Computed values

Crystal, Symmetry, Functional, Remark, Onset of direct absorption at 1 per μm [eV], Calculated onset above band gap [eV], Onset of direct absorption at 10 per μm [eV], Direct absorption at 589 nm [per μm], Efficiency of an ideal solar cell 0.5 μm thick by direct absorption [%]
Mg2HF3, Amm2, r2SCAN shifted to the HSE06 gap, -, 7.29, 0.00, 7.80, 0.00, 0.0
Rb2Tl2PdO6, #12, r2SCAN shifted to the HSE06 gap, -, 3.38, 0.50, 3.55, 0.00, 1.7
PdZrF6, #148, r2SCAN shifted to the HSE06 gap, -, 4.40, 0.04, 4.49, 0.00, 0.0
Sr7Ag2Al6F34, #12, r2SCAN shifted to the HSE06 gap, -, 7.47, 2.15, 8.74, 0.00, 0.0
Pb2ThF8, #12, r2SCAN+rVV10 shifted to the HSE06 gap, -, 6.69, 0.17, 7.03, 0.00, 0.0
Cs2LaGdS4, P-3m1, r2SCAN+rVV10 shifted to the HSE06 gap, -, 3.51, 0.32, 3.71, 0.00, 1.3
C30H32N6O2, #2, r2SCAN+rVV10 shifted to the HSE06 gap, -, 3.90, 0.06, 4.18, 0.00, 0.1
CuSeO3, #12, r2SCAN+rVV10 shifted to the HSE06 gap, -, 3.14, 0.02, 3.18, 0.00, 3.1
Dy4Si2O7S3, I41/amd, r2SCAN shifted to the HSE06 gap, 4f levels left out, 3.96, 0.34, 4.44, 0.00, 0.1
Rb2HfI2Cl4, #139, r2SCAN+rVV10 shifted to the HSE06 gap, -, 4.18, 0.11, 4.34, 0.00, 0.0
CsAgZnCl4, #11, r2SCAN+rVV10 shifted to the HSE06 gap, -, 5.14, 0.59, 6.04, 0.00, 0.0
KBa2NpO5, Immm, r2SCAN shifted to the HSE06 gap, -, 3.57, 0.58, 5.36, 0.00, 1.1
BaCa2Zr2O7, Imm2, r2SCAN shifted to the HSE06 gap, -, 5.11, 0.60, 5.77, 0.00, 0.0
RbLaNb2O7, P4/mmm, r2SCAN shifted to the HSE06 gap, -, 4.33, 1.26, 5.12, 0.00, 0.2
K2Mn(PO4)2, P-3, r2SCAN+U shifted to the HSE06 gap, -, 3.65, 0.05, 3.67, 0.00, 0.7
La2Al2GeS8, #36, r2SCAN shifted to the HSE06 gap, -, 3.32, 0.51, 4.01, 0.00, 2.1